Computed values

crystal  symmetry  system  theory  remark  result
monoclinic LiO₂Y  -  free carriers (electrons)  r2SCAN + SOC  -  Seebeck coefficient S at T = 900 K and doping concentration 1e+18 cm⁻³ -549 μV K⁻¹; Seebeck coefficient S at T = 900 K and doping concentration 1e+19 cm⁻³ -352 μV K⁻¹; Seebeck coefficient S at T = 900 K and doping concentration 1e+20 cm⁻³ -168 μV K⁻¹
orthorhombic Ca₃S₄Sr  Cmmm  300 K  r2SCAN  -  cutoff frequency for 50% of the phonon heat transport in 100 nm grains 108 cm-1; cutoff frequency for 90% of the phonon heat transport in 100 nm grains 205 cm-1
cubic C₃CsMnN₃  Fm-3m  -  r2SCAN+U and HSE06  -  strongest infrared line wavenumber 2034 cm-1; intensity of the strongest infrared line 3848 km/mol; total IR intensity 11848 km/mol; wavenumber of the highest-lying longitudinal polar phonon 2111 cm-1
BaSr2F7  C2/m  -  r2SCAN  has imaginary modes  largest imaginary phonon frequency -30 cm-1; highest lattice vibrational frequency 375 cm-1; highest LO phonon frequency at Γ 375 cm-1
tetragonal AsMnV  P4/nmm  -  r2SCAN  -  averaged V self-IFC 201 N/m; averaged Mn self-IFC 85 N/m; averaged As self-IFC 179 N/m
orthorhombic GeO₂ (germanium(IV) oxide)  Pna2₁  600 K  r2SCAN  -  median phonon mean free path for heat conduction 5.8 nm; median velocity of the phonons responsible for heat conduction 2.6 km s⁻¹; median phonon scattering time for heat-carrying modes 2.2 ps
Ca3Ta4O12F2  R-3m  -  r2SCAN  has imaginary modes  largest imaginary phonon frequency -16 cm-1; highest lattice vibrational frequency 918 cm-1
orthorhombic B₆Nb₅  Cmmm  -  r2SCAN  -  αV/3 at 1000 K 7.1 ppm/°C; αV/3 at 1300 K 7.3 ppm/°C
ramsdellite manganese(IV) oxide  Pnma  600 K  r2SCAN+U  -  percentage ratio of third-order to harmonic forces under classical thermal sampling 18; % of heat-carrying phonon scattering from 4ph processes 5; wave-like tunneling share of κL in percent 1
orthorhombic FeRbS₂  Immm  -  r2SCAN+rVV10 and HSE06  has imaginary modes  wavenumber of the highest-lying longitudinal polar phonon 406 cm-1
monoclinic BiBrCdS₂  C2/m  -  r2SCAN  -  strongest infrared line wavenumber 107 cm-1; intensity of the strongest infrared line 597 km/mol; total IR intensity 2024 km/mol; wavenumber of the highest-lying longitudinal polar phonon 307 cm-1
Mg2FeTeO6  P1  -  r2SCAN+U  -  root-mean-square displacement of Mg along one axis at 0 K 0.050 Å; root-mean-square displacement of Fe along one axis at 0 K 0.042 Å; root-mean-square displacement of Te along one axis at 0 K 0.028 Å; root-mean-square displacement of O along one axis at 0 K 0.053 Å
monoclinic B₃O₉RbZn₄  P2/c  holes  HSE06 + SOC  -  Seebeck coefficient S at T = 300 K and doping concentration 1e+18 cm⁻³ 737 μV K⁻¹; Seebeck coefficient S at T = 300 K and doping concentration 1e+19 cm⁻³ 539 μV K⁻¹; Seebeck coefficient S at T = 300 K and doping concentration 1e+20 cm⁻³ 340 μV K⁻¹; Seebeck coefficient S at T = 300 K and doping concentration 1e+21 cm⁻³ 141 μV K⁻¹
orthorhombic GaNbO₄ (gallium orthoniobate)  Pnc2  -  r2SCAN  -  Nb–O nearest-neighbor distance 1.88 Å; Ga–O nearest-neighbor distance 1.93 Å
Ir2S3  R-3c  at 600 K  r2SCAN  -  cutoff frequency for 50% of the phonon heat transport in 100 nm grains 93 cm-1; cutoff frequency for 90% of the phonon heat transport in 100 nm grains 154 cm-1
trigonal CuEuO₆Te  P-31c  600 K  r2SCAN  -  cutoff frequency for 50% of the phonon heat transport in 100 nm grains 80 cm-1; cutoff frequency for 90% of the phonon heat transport in 100 nm grains 263 cm-1
monoclinic Bi₂O₄Sr  C2/m  holes  r2SCAN + SOC  -  Seebeck coefficient S at T = 300 K and doping concentration 1e+18 cm⁻³ 687 μV K⁻¹; Seebeck coefficient S at T = 300 K and doping concentration 1e+19 cm⁻³ 489 μV K⁻¹; Seebeck coefficient S at T = 300 K and doping concentration 1e+20 cm⁻³ 293 μV K⁻¹; Seebeck coefficient S at T = 300 K and doping concentration 1e+21 cm⁻³ 116 μV K⁻¹
rhombohedral K₄CdCl₆ (tetrapotassium cadmium hexachloride)  R-3c  300 K  r2SCAN+rVV10  -  percentage ratio of third-order to harmonic forces under classical thermal sampling 30; % of heat-carrying phonon scattering from 4ph processes 11; wave-like tunneling share of κL in percent 39
tetragonal Zn₂TiO₄ (dizinc titanate)  P4₃22  -  r2SCAN  -  averaged Zn self-IFC 149 N/m; averaged Ti self-IFC 312 N/m; averaged O self-IFC 200 N/m
orthorhombic Bi₂CaO₅  Cmcm  -  r2SCAN + SOC  The undoped crystal's own electrons and holes change the coefficient by 10 μV/K or more up to 10²¹ per cm³ at 300 K, up to 10²¹ at 600 K and up to 10²¹ at 900 K, and the second set's often at heavier doping and lower temperature too. Those values, of which some even have their sign reversed, hang on the overlap, and on giving electrons and holes the same relaxation time. r2SCAN can close a real gap. HSE06 gives these bands no gap  intrinsic a-axis conductivity per unit relaxation time (σa/τ) at T = 300 K 430 ×10¹⁸ per Ω m s; intrinsic a-axis conductivity per unit relaxation time (σa/τ) at T = 600 K 430 ×10¹⁸ per Ω m s; intrinsic a-axis conductivity per unit relaxation time (σa/τ) at T = 900 K 430 ×10¹⁸ per Ω m s; intrinsic b-axis conductivity per unit relaxation time (σb/τ) at T = 300 K 9.9 ×10¹⁸ per Ω m s; intrinsic b-axis conductivity per unit relaxation time (σb/τ) at T = 600 K 10 ×10¹⁸ per Ω m s; intrinsic b-axis conductivity per unit relaxation time (σb/τ) at T = 900 K 11 ×10¹⁸ per Ω m s
tetragonal Cr₅MgS₈  I-4m2  600 K  r2SCAN  -  ω at 50% κph accumulation 59 cm-1; ω at 90% κph accumulation 152 cm-1
monoclinic ClMoO₄Tb  C2/m  -  r2SCAN  -  averaged Tb self-IFC 188 N/m; averaged Mo self-IFC 973 N/m; averaged O self-IFC 262 N/m; averaged Cl self-IFC 68 N/m
rhombohedral As₂K₄Zn  R-3m  -  r2SCAN + SOC  The undoped crystal's own electrons and holes change the coefficient by 10 μV/K or more up to 10¹⁸ per cm³ at 900 K, and the second set's often at heavier doping and lower temperature too. Those values hang on the gap, and on giving electrons and holes the same relaxation time. r2SCAN usually makes a gap too narrow. HSE06 gives these bands a gap of 1.41 eV  intrinsic Seebeck coefficient along the a axis at 900 K -554 μV K⁻¹; intrinsic c-axis thermopower at 900 K -637 μV K⁻¹
monoclinic tin difluoride  -  -  r2SCAN  -  root-mean-square displacement of Sn along one axis at 298 K 0.150 Å; root-mean-square displacement of F along one axis at 298 K 0.193 Å